DFT results

| Formula | System | Theory | Remark | Result |
|---|---|---|---|---|
| Sc substituting for Ni at the NiSi₂(001)/Si(001) interface | 1.69×10¹⁴ per cm² | HSE06 | another sort of site lies lower; a lone dopant may differ; an idealized interface; the same calculation in r2SCAN failed its lab check | relative energy of the impurity substituting for Ni at the interface, referenced to the main interface site 0.00 eV; energy difference, interfacial interstitial minus principal interface site -0.87 eV; E(Ni site, bulk NiSi₂) − E(main interface site) 1.95 eV |
| Na₂PtO₂(001)/CaO(100) heterointerface | - | r2SCAN+rVV10 with HSE06 band edges | - | valence band offset Ev(Na₂PtO₂) − Ev(CaO) 0.97 eV; conduction band offset Ec(Na₂PtO₂) − Ec(CaO) -1.15 eV |
| largely disordered Zr₃Rh/a-Al₂O₃ stack, with 4.5 interfacial O atoms per nm² | - | r2SCAN with HSE06 band edges | a learned potential made the glass; doubtful | p-type barrier height 5.214 eV |
| F-43m ZnSe(110) on P63/mmc BN(0001) | - | r2SCAN+rVV10 with HSE06 band edges | - | valence band offset Ev(ZnSe) − Ev(BN) 0.63 eV; conduction band offset Ec(ZnSe) − Ec(BN) -2.55 eV |
| film of Au(111) on MgB₄(100) | - | r2SCAN+rVV10 | - | shortest nearest-neighbor distance across the interface 2.31 Å; interfacial dipole 1.19 eV |
| film of β-W(111) on Sr₃SiO₅(101) | - | r2SCAN+rVV10 | this method failed a lab check: work of separation | work of separation W_sep 2.32 J/m^2 |
| BaHfₓTi₁₋ₓO₃ (x = 0.75)–SrSnO₃ heterointerface, pseudomorphic on BaHf₀.₇₅Ti₀.₂₅O₃(001) | - | a dielectric-dependent hybrid + spin-orbit coupling | this method failed a lab check: barrier for electrons | conduction band offset Ec(SrSnO₃) − Ec(BaHf₀.₇₅Ti₀.₂₅O₃) -0.864 eV |
| Cmcm HfGe2(010) on Pnma SrZrO3(010) | - | r2SCAN+rVV10 | - | shortest nearest-neighbor distance across the interface 2.04 Å; interfacial dipole 2.09 eV |